First-principles data

formula & space group & case & functional & remark & mean electron mass [m_e] \\
\hline
InCs2H5 & P4/mmm, #123 & - & PBEsol & - & 0.39 \\
ZnHg2Cd3S6 & P3m1, #156 & - & TASK & - & 0.20 \\
C16H14IN3Se2 & P1 & - & vdW-DF-cx & - & 4.23 \\
C6H6BrN & P21/m, #11 & at 6 GPa & rVV10 & - & 2.48 \\
La2AgAuO4 & P-1 & +2% uniaxial strain along [010] & r2SCAN & - & 0.62 \\
CsBe4As3 & P4/mmm & - & HSE06 & - & 0.35 \\
MoWS2Te2 & R3m, #160 & - & r2SCAN+D3(BJ) & doubtful: the gap is so narrow that the bands may be inverted & 0.70 \\
NO2 & P-1 & at 3 GPa & rVV10 & doubtful & 1.83 \\